DFT results

[r²SCAN+rVV10] 4H-SiC (11-20), clean, O atom (in C5H7O2; bonded to C, and to Si of the surface; one of 2 alike) of reacted acetylacetone (enol) (split into C5H7O2 (on C and Si) and H (on C)), coverage 0.93 per nm² (remark: other products may be lower): d_O-C = 1.38 Å, O–Si bond length to the surface = 1.66 Å, height above the topmost non-hydrogen atom of the adsorbate-free surface = 1.3 Å
[r²SCAN+rVV10] bare Cu2O (111) substrate, O atom (in C4H10AlO; bonded to C and Al) of reacted AlMe2(OiPr) (split into C4H10AlO (on Cu and O) and CH3 (on O)), coverage 0.81 per nm² (remark: another termination may be more stable; the surface is metastable, as it has a lower form; includes a rearrangement of the slab; other products may be lower): d_O-C = 1.39 Å, d_O-Al = 1.74 Å, height above the topmost non-hydrogen atom of the adsorbate-free surface = 1.8 Å